First-principles data

r2SCAN run on Ag2Zn5 [C2/m, monoclinic] finished: width of the hyperbolic frequency range = 0.00 eV, mean imaginary part of the interband dielectric function from 800 to 2500 nm = 40
r2SCAN run on Zr6MoTe2 [P-62m, hexagonal] finished: width of the hyperbolic frequency range = 0.00 eV, mean imaginary part of the interband dielectric function from 800 to 2500 nm = 44
r2SCAN run on MgAu3Al [Pmmm, orthorhombic] finished: width of the hyperbolic frequency range = 0.00 eV, mean imaginary part of the interband dielectric function from 800 to 2500 nm = 43
r2SCAN run on Sc2Mg3Cu2 [Cmmm, orthorhombic] finished: width of the hyperbolic frequency range = 0.00 eV, mean imaginary part of the interband dielectric function from 800 to 2500 nm = 56
r²SCAN+rVV10 run on K3Sb2 [C2/c, monoclinic] finished: width of the hyperbolic frequency range = 0.24 eV, mean imaginary part of the interband dielectric function from 800 to 2500 nm = 1.2
r2SCAN run on La2RhGa5 [Cmcm] finished: width of the hyperbolic frequency range = 0.00 eV, mean imaginary part of the interband dielectric function from 800 to 2500 nm = 49
r2SCAN run on Sc2Cu2In [P42/mnm, tetragonal] finished: width of the hyperbolic frequency range = 0.00 eV, mean imaginary part of the interband dielectric function from 800 to 2500 nm = 36
r2SCAN run on La2Ag2Ga3 [C2/m, monoclinic] finished: width of the hyperbolic frequency range = 0.00 eV, mean imaginary part of the interband dielectric function from 800 to 2500 nm = 39
r2SCAN run on SrPtAu [Imma, orthorhombic] finished: width of the hyperbolic frequency range = 0.00 eV, mean imaginary part of the interband dielectric function from 800 to 2500 nm = 41
r2SCAN run on NbZn15 [P-6m2] finished: width of the hyperbolic frequency range = 0.00 eV, mean imaginary part of the interband dielectric function from 800 to 2500 nm = 63
r2SCAN run on LaPdPtAl [P-6m2, hexagonal] finished: width of the hyperbolic frequency range = 0.00 eV, mean imaginary part of the interband dielectric function from 800 to 2500 nm = 36
r2SCAN run on Y2NiCu [P21/m, monoclinic] finished: width of the hyperbolic frequency range = 0.00 eV, mean imaginary part of the interband dielectric function from 800 to 2500 nm = 37
r2SCAN run on SrRhZn4 [Pmma, orthorhombic] finished: width of the hyperbolic frequency range = 0.00 eV, mean imaginary part of the interband dielectric function from 800 to 2500 nm = 49
r2SCAN run on SrPtZn2 [Pnma, orthorhombic] finished: width of the hyperbolic frequency range = 0.00 eV, mean imaginary part of the interband dielectric function from 800 to 2500 nm = 31
r2SCAN run on La3ScIn12 [P4/mmm, tetragonal] finished: width of the hyperbolic frequency range = 0.00 eV, mean imaginary part of the interband dielectric function from 800 to 2500 nm = 42
r2SCAN run on MgTaPt2 [Pmm2] finished: width of the hyperbolic frequency range = 0.00 eV, mean imaginary part of the interband dielectric function from 800 to 2500 nm = 32
r2SCAN run on ZrNi15Si4 [P4/mmm, tetragonal] finished: width of the hyperbolic frequency range = 0.00 eV, mean imaginary part of the interband dielectric function from 800 to 2500 nm = 52
r2SCAN run on Sr2MgAg4Sn3 [P-4m2] finished: width of the hyperbolic frequency range = 0.00 eV, mean imaginary part of the interband dielectric function from 800 to 2500 nm = 28
r2SCAN run on La2Cu4ZnGe3 [P-4m2] finished: width of the hyperbolic frequency range = 0.00 eV, mean imaginary part of the interband dielectric function from 800 to 2500 nm = 30
r2SCAN run on Mg8PdIn2 [I4/mmm, tetragonal] finished: width of the hyperbolic frequency range = 0.00 eV, mean imaginary part of the interband dielectric function from 800 to 2500 nm = 59
r2SCAN run on Ca2Ag3Ga4Al [P-4m2, tetragonal] finished: width of the hyperbolic frequency range = 0.00 eV, mean imaginary part of the interband dielectric function from 800 to 2500 nm = 33
r2SCAN run on Sc2Zn [Pnma, orthorhombic] finished: width of the hyperbolic frequency range = 0.00 eV, mean imaginary part of the interband dielectric function from 800 to 2500 nm = 39
r2SCAN run on PdTl2 [I4/mcm] finished: width of the hyperbolic frequency range = 0.00 eV, mean imaginary part of the interband dielectric function from 800 to 2500 nm = 59
r2SCAN run on YNi6Ga4 [P-6m2] finished: width of the hyperbolic frequency range = 0.00 eV, mean imaginary part of the interband dielectric function from 800 to 2500 nm = 41
r2SCAN run on CaMg2Zn [Cmcm, orthorhombic] finished: width of the hyperbolic frequency range = 0.00 eV, mean imaginary part of the interband dielectric function from 800 to 2500 nm = 43
r2SCAN run on Y3Ni4Ga4 [Immm, orthorhombic] finished: width of the hyperbolic frequency range = 0.00 eV, mean imaginary part of the interband dielectric function from 800 to 2500 nm = 41
r2SCAN run on TaNi6Al [P4/mmm, tetragonal] finished: width of the hyperbolic frequency range = 0.00 eV, mean imaginary part of the interband dielectric function from 800 to 2500 nm = 42
r2SCAN run on LaAu10Bi [Pmmm, orthorhombic] finished: width of the hyperbolic frequency range = 0.00 eV, mean imaginary part of the interband dielectric function from 800 to 2500 nm = 46
r2SCAN run on Y3Mg2Rh3Zn [Amm2, orthorhombic] finished: width of the hyperbolic frequency range = 0.00 eV, mean imaginary part of the interband dielectric function from 800 to 2500 nm = 41
r2SCAN run on LaMg6Ag [R-3m] finished: width of the hyperbolic frequency range = 0.00 eV, mean imaginary part of the interband dielectric function from 800 to 2500 nm = 44
r2SCAN run on MgRh2Al2 [P4/mbm, tetragonal] finished: width of the hyperbolic frequency range = 0.00 eV, mean imaginary part of the interband dielectric function from 800 to 2500 nm = 22
r2SCAN run on MgAg2Ga [P63/mmc] finished: width of the hyperbolic frequency range = 0.00 eV, mean imaginary part of the interband dielectric function from 800 to 2500 nm = 23